First-principles data

Crystal & Symmetry & System & Theory & Remark & Result \\
\hline
H2Pb3O3I2 & P-1 & neutral I vacancy (1-fold site), 40-atom cell, from the pure elements & GGA-PBEsol & - & defect formation energy 2.77 eV \\
Co$_{2}$Pt$_{2}$Ni$_{7}$ & C2/m & (100)-oriented surface, d$_{slab}$ = 11.4 Å & GGA-PBEsol & - & net moment 0.83 μB/atom \\
orthorhombic tungsten monoboride & - & (100)-oriented surface, d$_{slab}$ = 4.7 Å & HSE & - & work function 4.65 eV \\
ScRhCuSi$_{2}$ & I-4m2 & (100)-oriented surface, d$_{slab}$ = 5.7 Å & GGA-PBEsol & - & surface energy 1.98 J/m2 \\
ordered Co$_{2}$Si$_{0.75}$Ge$_{0.25}$ & Pm & - & HSE & doubtful: the cells may be in different spin or electronic states, so their differences needn't come from the stated change & density of states within about 0.4 eV of the Fermi level 0.233 states/eV per atom; spin polarisation near the Fermi level 6.46 %; largest spin moment on one atom 1.600 μB \\
Y$_{3}$Al$_{2}$ & P4/mbm & neutral Y-site vacancy (6-fold site), supercell of 30 atoms, under yttrium-rich conditions & r2SCAN+D3(BJ)-ATM & - & defect formation energy 3.20 eV \\
Mg$_{2}$ZnGa$_{9}$ & P4/mmm & neutral Mg self-interstitial, 24-site supercell, all Δμ = 0 relative to the elemental phases & HSE & doubtful: it includes the strain energy of another functional's geometry & defect formation energy 0.49 eV \\
Pt$_{3}$Cu & R-3m & (10-10)-oriented surface, d$_{slab}$ = 3.9 Å & N12 & - & density of states within about 0.2 eV of the Fermi level 1.332 states/eV per atom \\